- methylated amorphous SiO2 (a model of SiOCH), with 2.8 Si-CH3 and 1.4 OH per nm², reaction O-H* + Ru(tmm)(CO)3 → O-Ru(CO)3(tmm·H)* (Ru(tmm)(CO)3 = tricarbonyl(trimethylenemethane)ruthenium) at a full inhibitor layer of butyl(dimethylamino)dimethylsilane (bound by SiMe2(nBu)(NMe2) + H* → SiC6H15* + C2H7N; 0.7 per nm²), 1.45 nm² cell, gas at 10 Pa: transition-state theory on HSE06-D3(BJ)//r2SCAN+rVV10 (remark: not checked against measurements; a higher saddle may lie on the way; an unconfirmed saddle; one patch of a glass that a learned potential made; the slab may have a lower form; with estimated vibrations) Arrhenius activation energy of the reaction from the adsorbed state (250 °C) 1.68 eV, log10 of the rate constant of the reaction from the adsorbed state in s⁻¹ (250 °C) -3.1, log10 of the reverse rate constant in s⁻¹ (250 °C) 5.0, log10 of the forward rate per site in s⁻¹, ignoring the reverse reaction (250 °C) -11.1